Calculated properties

Calculations on Y in place of Hf at the 180° domain wall on (010) in polar orthorhombic (Pca21) Hf0.5Zr0.5O2 (with the tetragonal pattern reversed and the polar layers in register, which is locally Pbca, cations ordered in planes that alternate along c, charge -1, defect at (0, 0, 0) of the non-polar parent's cell, one defect per 53 Å² of wall) with r²SCAN+rVV10 (remark: not checked against measurements; uncorrected for its images' field, which can attract the wall) yield a domain-wall binding energy of the defect (positive = bound) of 0.042 eV and an absolute energy difference between the two domains of 0.000 eV.
Calculations on As on Ga's site next to O on As's site in zinc-blende GaAs (space group F-43m) (charge +1, atom: Ga with 1 O at 2.00 Å and 3 As at 2.44 to 2.51 Å, 2.0 Å from the defect) with HSE06 ΔSCF on r²SCAN geometries (remark: such values missed their lab check, which had only other elements; one k-point can split like atoms by about 0.3 eV) yield a Ga 2p core-level shift relative to the perfect crystal of 0.60 eV.
Calculations on a single Cu adatom on bare ZrN(100) with transition-state theory on r²SCAN+rVV10 (remark: this method missed its lab check on barriers; the program warned about an electronic state; only a scale, as the barrier is under 3 kT) yield a Γ_hop per path in the easiest direction at 25 °C of 4.5e+11 s⁻¹, a Γ_hop per path in the easiest direction at 100 °C of 5.7e+11 s⁻¹, a Γ_hop per path in the easiest direction at 250 °C of 7.6e+11 s⁻¹ and a Γ_hop per path in the easiest direction at 400 °C of 8.9e+11 s⁻¹.
With HSE06 on r²SCAN+rVV10 geometries, we obtain for P42/nmc tetragonal HfO2 containing 3.12% titanium on the metal sites (zero stress, one Hf31TiO64 special quasirandom structure (SQS)) (remark: not checked against measurements) a calculated energy gap (counting any defect levels) of 5.23 eV.
With transition-state theory on HSE06-D3(BJ)//r²SCAN+rVV10, we obtain for the reaction HfCl4 → HfCl3* + Cl* at a full inhibitor layer of 2,2,6,6-tetramethyl-3,5-heptanedione (enol) (bound by Hthd + OH* → C11H19O2* + H2O; 1.7 per nm²) on amorphous HfO2 with 6.7 OH/nm² (10 Pa gas pressure, 1.19 nm² cell) (remark: not checked against measurements; from a constrained structure, not a true saddle; in the adsorbed product the ligand only bridges to the surface; one patch of a glass that a learned potential made; the product can fall back, so it assumes a further step that takes 1 s; the top may be a constrained point on the way into the layer; with estimated vibrations) a base-10 logarithm of the per-site net rate in s⁻¹ at 150 °C, assuming no competing reactions of -9.9, a base-10 logarithm of the per-site net rate in s⁻¹ at 250 °C, assuming no competing reactions of -8.2 and a base-10 logarithm of the per-site net rate in s⁻¹ at 350 °C, assuming no competing reactions of -7.1.
Calculations on the reaction CCHCHCCHCHCHCO* → CHCHCHCCHCHC* + CO* on Rh(211) with rev-vdW-DF2 (remark: not checked against measurements) yield a reaction energy with each species adsorbed separately of -1.10 eV.
With PBEsol on rescaled r²SCAN geometries, we obtain for a free-standing 0.8 nm thick (0001) film of MoP (space group P-6m2) (5 atomic layers, both faces Mo-terminated, 300 K, current along [11-20]) (remark: not checked against measurements; functionals differ widely on its moments) a ballistic conductance per unit width at E − E_F = -0.2 eV of 9.51 G₀/nm, a ballistic conductance per unit width at E − E_F = -0.1 eV of 9.59 G₀/nm, a ballistic conductance per unit width at E − E_F = +0.1 eV of 8.96 G₀/nm and a ballistic conductance per unit width at E − E_F = +0.2 eV of 6.84 G₀/nm.
With ωB97M-V//ωB97X-D3(BJ), we obtain for gaseous PtOBr2 (name: dibromooxoplatinum) (remark: not checked against measurements; a ground state's spin is unsure; spin-contaminated; lacks the spin-orbit correction) a vertical ionization potential of 10.17 eV.
Calculations on AlN (wurtzite), Mg content 16.7% and Ge content 16.7% of cation sites (zero stress, one Al32Mg8Ge8N48 special quasirandom structure (SQS)) with r²SCAN+rVV10 yield a cell volume normalized per cation site of 21.64 Å^3, an axial ratio of 1.604 and a ū (cell-averaged internal parameter) of 0.3810.
With HSE, we obtain for a Mn interstitial defect in 2H-tungsten diselenide (atoms exchanged with reservoirs of the pure elements) (remark: a lower state may be missing; a hybrid suits this metal reservoir poorly; not checked against measurements) a formation energy ΔE_f with the Fermi level at the center of the bandgap of 1.30 eV, a favoured charge state with the Fermi energy at the middle of the band gap of 2 e, a defect formation energy of the +2 charge state for E_F at the valence band edge of -0.21 eV and a defect formation energy of the +1 charge state for E_F at the valence band edge of 0.81 eV.
With r²SCAN-D4//ωB97X-D3(BJ), we obtain for the appearance of I⁺ from gaseous CHFBrI under electron impact (co-products: CHFBr + 2 e⁻) a 0 K thermochemical limit for the reaction of 12.34 eV.
With rev-vdW-DF2, we obtain for Co(CH3CH(CH2)CH3)Cl adsorbed on Al/Co-terminated CoAl(110) (remark: the program warned about an electronic state) a C–H bond length in the adsorbate of 1.20 angstrom, a maximum C–C bond distance in the adsorbate of 1.54 angstrom and a Co–Cl bond length in the adsorbate of 2.16 angstrom.
Calculations on tetragonal P42/nmc Hf0.5Zr0.5O2 (coherent with the (101) plane of the polar phase at +2% biaxial strain, in its own most stable orientation, one SQS supercell (Hf16Zr16O64)) with HSE06 on r²SCAN+rVV10 geometries (remark: not checked against measurements; the tetragonal cell is distorted, and is tetragonal only on average) yield a calculated energy gap of 5.97 eV.
Calculations on Al diffusing by the vacancy mechanism in vanadium mononitride (VN) (space group P-6m2, No. 187) (substitutional on the V site, paired with a V vacancy, chemical potentials limited by the elemental phases or spontaneous vacancy formation, competing compounds neglected) with r²SCAN (remark: this method missed its lab check; a structure wasn't relaxed in its final electronic state; diffusion in real samples may be far faster) yield a diffusion activation energy at the equilibrium vacancy concentration under V-rich conditions of 6.58 eV and a diffusion activation energy at the equilibrium vacancy concentration under N-rich conditions of 3.87 eV.
With DFT-LDA, we obtain for scandium-doped tetragonal HfO2 (space group P42/nmc) with Sc on 6.25% of its cation sites and compensating vacancies on 1.56% of its O sites (coherent with the (001) plane of the polar phase at -3% biaxial strain, in its own most stable orientation, one SQS supercell (Hf30Sc2O63)) (remark: the same calculation in r2SCAN+rVV10 missed its lab check) a tr(ε^S)/3 (static, relative) of 37.1, a static ε_33^S/ε_0 (axis 3 along both the film normal and the fourfold axis) of 18.8, a lowest principal low-frequency permittivity at constant strain, electronic plus ionic of 18.8, a middle eigenvalue of the static dielectric tensor at fixed strain of 42.2 and a maximum principal value of the clamped static dielectric tensor (constant strain) of 50.4.
With PBEsol with a finer k-mesh on r²SCAN+rVV10 geometries, we obtain for an orthorhombic (Pca2_1) Hf0.5Zr0.5O2(001) ferroelectric capacitor with W(110) electrodes at zero bias (thickness 8 cation layers, ordered alloy, bcc-W strained to the film's in-plane lattice, single domain, abrupt interfaces, cubic fluorite as the polarization reference, top interface enriched by 1/2 O per outermost cation, polarization pointing down) (remark: the same calculation in HSE06 missed its lab check) an n-type Schottky barrier with polarisation pointing away from the interface of 1.42 eV, a conduction-band offset from the electrode Fermi level (P toward the interface) of 1.62 eV, a φ_Bp at the interface where P points from the electrode into the film of 2.62 eV and a p-type SBH (polarization into the interface) of 2.42 eV.